1. Ba3Bi2O8 in R-3m: r2SCAN+D3(BJ) frequency of the lowest Γ-point optical mode (negative values denote imaginary frequencies) -83.71 cm⁻¹, mean high-frequency relative permittivity 4.059, mean long-wavelength refractive index 2.015
2. VTi3C2N2 in P4mm: HSE06 theoretical VBM–CBM gap 0.00 eV
3. Lu2BaAs2 in I4/mmm: r²SCAN theoretical density 7.252 g/cc, mean NN distance 2.996 Å, lattice parameter a 4.567 Å, unit-cell parameter c 13.99 Å, Lu-site bond length averaged over the 4 nearest neighbours 2.814 Å
4. InPS3Se in P1, under uniaxial strain of +3% in the [001] direction, other dimensions fixed: N12 theoretical smallest direct gap 2.328 eV
5. LaCaNaBr6 in P3: SCAN0 theoretical VBM–CBM gap 6.07 eV
6. Al3PdCa3Ge2 in P-62m: HSE06 (remark: doubtful: it includes the strain energy of another functional's geometry) E_form -0.68 eV/atom
7. Si5C3 in I-42m, +3% uniaxial strain along [001]: PBEsol on HSE06 bands with spin–orbit coupling (remark: doubtful) electron mobility averaged over all directions at 300 K 2812 cm2/V·s, average electron mobility perpendicular to the stress at 300 K 2189 cm2/V·s, hole mobility at 300 K averaged over x, y and z 230.3 cm2/V·s, hole mobility parallel to the applied stress at 300 K 156.8 cm2/V·s, average μ_h normal to the stress axis at 300 K 267.1 cm2/V·s
8. MoZrHfN3 in P63mc: PET-OMat-S (machine-learned potential) mean atomic volume 11.2 Å³/atom
9. ordered Hf1.5Ti0.5RuPtSb2 in C2: LDA (remark: doubtful: it includes the strain energy of another functional's geometry) E_form -0.82 eV/atom
10. ReLi2Cl6 in R-3: HSE06+D3(BJ) frequency of the lowest Γ-point optical mode (negative values denote imaginary frequencies) 100.2 cm⁻¹
11. GeSi10C in P3m1, under biaxial strain of -3% in the (0001) plane, other dimensions fixed: MACE-MPA-0 (machine-learned potential) (remark: without LO-TO splitting) highest optical phonon frequency at Γ 671 cm⁻¹
12. ZnMnP2O7 in C2: HISS electron effective mass m* 0.47 m_e
13. ordered Mg0.5Zn0.5Se0.5Te0.5 in I212121, at 8 gigapascals: PET-OMAD-S (machine-learned potential) frequency of the lowest Γ-point optical mode (negative values denote imaginary frequencies) 24.02 cm⁻¹
14. CuPt3Ca2 in R-3m: GGA-PBEsol E_form -0.80 eV/atom
15. ordered Mg0.5Zn0.5O in P3m1, -2% (0001) biaxial strain: GGA-PBEsol mean atomic volume 11.6 Å³/atom
16. AlWNbTi in P4mm, at 5 gigapascals: HSE06 theoretical VBM–CBM gap 0.00 eV